Calculations on intermetallic Sc3Ru2Ga (P4/mmm, No. 123) ((001) plane strained biaxially by -2%) with r²SCAN+D3(BJ)-ATM yield a volume per atom of 16.6 A^3/atom.

With PBEsol, we obtain for Sn3O (P4/mmm) a volume per atom of 22.2 A^3/atom.

With LDA, we obtain for intermetallic MgRuCuZn (Pmmm, No. 47) ((001) plane strained biaxially by +3.6%) a volume per atom of 13.7 A^3/atom.

With PBEsol, we obtain for Sc4GeAsTe2 (P2/m) a volume per atom of 22.2 A^3/atom.